DFT results

V7Sn (I4/mmm), (100) surface plane, 10.6 Å thick film by DFT-PBEsol → E_surf 2.42 J m⁻²